| crystal | symmetry | system | theory | remark | result | observed |
|---|---|---|---|---|---|---|
| trigonal SnSi4C5 | P3m1 | +1.5% biaxial strain in the (11-20) plane | GFN1-xTB (tight binding) | without LO-TO splitting | top zone-centre optical mode 829 1/cm | - |
| rhombohedral Nb3V3Sn2 | R32 | - | RPBE | - | calculated energy gap 0.00 eV | - |
| orthorhombic Ga2B3P5 | Imm2 | +2.4% uniaxial strain along [001], other dimensions held | PBEsol | - | calculated energy gap 0.15 eV | - |
| hexagonal In | P6_3/mmc | - | PBEsol | - | mean density of states in a window of roughly ±0.2 eV centred on EF 0.417 states/eV per atom | - |
| monoclinic PtPd2NiSi4 | Pm | - | MACE-MPA-0 (machine-learned potential) | - | cell volume per atom 14.2 Å³ per atom | - |
| cubic ScIn3N4 | Pm-3m | -3% biaxial strain in the (001) plane | HSE06 | - | calculated energy gap 1.31 eV | - |
| monoclinic W3Mo2Si10 | C2/m | +3% uniaxial strain along [010] | SevenNet-0 (machine-learned potential) | - | cell volume per atom 13.8 Å³ per atom | - |
| orthorhombic AgCuAu2Sn2 | Immm | +1% biaxial strain in the (010) plane | vdW-DF-cx | doubtful: it relaxed to a cell whose proportions differ from the given one's by over 8% | mean density of states in a window of roughly ±0.2 eV centred on EF 0.326 states/eV per atom; strain energy Es 1.308 meV per atom; mean biaxial stress (tension positive) 1.083 GPa | - |
| Ag6CrO5 | Cmcm | - | PBE+U | - | largest on-site spin moment 2.430 Bohr magnetons | - |
| tetragonal AuIn | P4/mmm | +3% uniaxial strain along [001] | r2SCAN | - | mean density of states in a window of roughly ±0.2 eV centred on EF 0.273 states/eV per atom; strain energy Es 5.674 meV per atom; σ_uniaxial (tensile > 0) 3.089 GPa | - |
| monoclinic VMn3O8 | C2/m | - | PBE | doubtful | calculated density 4.963 g cm⁻³; avg. NN distance rNN 1.891 Å; unit-cell parameter a 8.976 Å; b-axis lattice constant 5.702 Å; unit cell dimension c 4.494 Å; conventional-cell β 90.37 degrees | - |
| trigonal B3AlN2Sb2 | P3m1 | - | rSCAN | - | mean density of states in a window of roughly ±0.2 eV centred on EF 0.178 states/eV per atom | - |
| trigonal CaZn5O6 | P3m1 | - | MACE-MPA-0 (machine-learned potential) | doubtful: the cell is unstable against strain in DFT | arithmetic mean of the Voigt and Reuss shear moduli 15.68 GPa; polycrystalline Young's modulus (Hill) 44.93 GPa; elastic constant C11 158.4 GPa; elastic constant C12 91.60 GPa; elastic constant C13 82.05 GPa; elastic constant C33 176.3 GPa | - |
| Ca3CoIrO6 | C2/c | - | PBE+U | - | magnetic moment per atom 0.18 μ_B/atom | - |
| Ge7Si | Amm2 | - | r2SCAN | without LO-TO splitting | top zone-centre optical mode 395 1/cm | - |
| hexagonal NbMo3N4 | P-6m2 | -2% biaxial strain in the (10-10) plane | r2SCAN | - | mean density of states in a window of roughly ±0.2 eV centred on EF 0.320 states/eV per atom; strain energy Es 20.18 meV per atom; mean biaxial stress (tension positive) -16.06 GPa | - |
| orthorhombic CoPdSi2 | Pmm2 | on the lattice of CoNiSi2 | PBE | - | magnetic moment per atom 0.07 μ_B/atom | - |
| cubic HfSiO4 | F-43m | -1% biaxial strain in the (111) plane | PBE | - | calculated energy gap 4.76 eV | unstrained HfSiO4 (amorphous): band gap = 6.0 eV |
| cubic RbBr | Fm-3m | on the lattice of KBr | r2SCAN | - | hole effective mass mh* harmonically averaged over directions 1.214 m_e | - |
| orthorhombic SnSiGe2 | Pmm2 | -3% biaxial strain in the (010) plane, other dimensions held | PBEsol | - | strain energy Es 24.37 meV per atom; mean biaxial stress (tension positive) -5.397 GPa | - |
| tetragonal Pb3SnSe4 | P4mm | - | rev-vdW-DF2 | - | cell volume per atom 28.2 Å³ per atom | - |
| orthorhombic SrY2CoO5 | Immm | -2.4% biaxial strain in the (001) plane | PBEsol | - | largest O–ligand distance in the first coordination shell 2.328 Å; strain perpendicular to the (001) plane 1.562 % | - |
| In3AlN4 | P-43m | on the lattice of Ga3AlN4 | LDA | - | calculated energy gap 1.36 eV | - |
| monoclinic Zn4SSe2Te | Cm | - | r2SCAN | - | hole effective mass mh* harmonically averaged over directions 0.304 m_e | - |
| orthorhombic GaAl2N3 | Immm | - | LDA | - | hole effective mass mh* harmonically averaged over directions 0.686 m_e | - |
| triclinic YScIn2N4 | P1 | - | PBE | - | calculated density 6.631 g cm⁻³; avg. NN distance rNN 2.296 Å; unit-cell parameter a 5.750 Å; b-axis lattice constant 6.683 Å; unit cell dimension c 6.699 Å | - |
| Ru2PtNi | P3m1 | - | PBE | - | cell volume per atom 13.7 Å³ per atom | - |
| trigonal SnSi2 | P-3m1 | - | GFN1-xTB (tight binding) | - | arithmetic mean of the Voigt and Reuss shear moduli 28.76 GPa; polycrystalline Young's modulus (Hill) 75.51 GPa; elastic constant C11 105.5 GPa; elastic constant C12 44.56 GPa; elastic constant C13 43.29 GPa; elastic constant C33 133.9 GPa | - |
| TiSiC2 | Cm | - | r2SCAN | doubtful | electron effective mass m* 4.80 m_e | - |
| orthorhombic TaNb3AsP3 | Pmm2 | - | MACE-MPA-0 (machine-learned potential) | - | cell volume per atom 16.0 Å³ per atom | - |
| Ga2TeSe | - | nanosheet, +2% uniaxial strain along a shortest lattice vector | PBE | doubtful | valence band maximum below the vacuum level 5.59 eV | - |
| monoclinic TiWO5 | Pm | - | r2SCAN | - | unit-cell parameter a 6.144 Å; b-axis lattice constant 3.708 Å; unit cell dimension c 7.357 Å; calculated density 6.183 g cm⁻³; avg. NN distance rNN 1.857 Å; conventional-cell β 92.60 degrees | - |